First-principles data

We ran RPBE ΔSCF on r2SCAN+rVV10 geometries on a surface W atom (bonded to 2 O and 10 W, and to C of the adsorbate; 1.1 Å below the adsorbate-free surface's top heavy atom) beside the adsorbed product of the step AlMe3 → AlMe2* + Me* on O(2×1)/W(110) with threefold-hollow adsorption at θ_O = 0.5 (surface coverage 0.88 nm⁻²) (remark: its lab check passed, but had no case like this; the product may have lower forms) and found that its BE(W 4f7/2) relative to the Fermi edge with single-line experimental calibration is 31.82 eV and its tungsten 4f7/2 core-electron binding energy shift (ΔCEBE) from the same level in the substrate is 0.43 eV.